Computed values

We ran r2SCAN on Dy5Cr(BO3)6 in P-3 and found that its formation energy is -3.22 eV/atom.

When NaAgAu2Hf2O6 in C2/m is calculated with the study of doping limits (r²SCAN, against HSE06's band edges), the p-type doping limit above the valence-band top is -0.21 eV and the n-type doping limit below the conduction-band bottom is 1.77 eV.

When Lu<sub>3</sub>NbO<sub>7</sub> in Cm, monoclinic is calculated with r2SCAN, the density is 8.86 g/cm³, the energy above competing phases is 28 meV/atom and the cohesive energy is 7.17 eV/atom.

When Ta<sub>2</sub>NiRhBe<sub>2</sub> in Cmcm, orthorhombic is calculated with r2SCAN, the density is 11.88 g/cm³, the energy above competing phases is 105 meV/atom, the cohesive energy is 5.96 eV/atom and the states at Fermi level is 0.75 per eV per atom.

We ran PBEsol on Cs<sub>2</sub>RbCuWTeS<sub>4</sub> in P2<sub>1</sub>/m, monoclinic and found that its density is 4.11 g/cm³ and its energy above competing phases is 52 meV/atom.

When a (111)-oriented surface of Sc<sub>2</sub>CuAs in Cmcm, orthorhombic is calculated with r2SCAN, the surface energy is 0.93 J/m2.

We ran r2SCAN on ReTc3 in P63/mmc and found that its bulk modulus is 336 GPa.

When TiNi (phase not stated) is measured, the band gap is 0 eV (metallic, no gap). When TiNi in Pnma, orthorhombic is calculated with r2SCAN, the calculated band gap is 0.00 eV.

We ran r2SCAN on SrLaMgAsO<sub>6</sub> in R3, rhombohedral and found that its density is 6.09 g/cm³, its energy above competing phases is 21 meV/atom and its cohesive energy is 5.53 eV/atom.

When Zn24S23 in Pm is calculated with r2SCAN, the formation energy is -0.93 eV/atom.

We ran r2SCAN on a (211)-oriented surface of Sc<sub>3</sub>MgCu<sub>4</sub> in Im-3m, cubic and found that its work function is 3.25 eV.

When a (101)-oriented surface of TiFe<sub>2</sub>Co<sub>2</sub>Ni in P4/nmm, tetragonal is calculated with r2SCAN, the surface energy is 2.48 J/m2.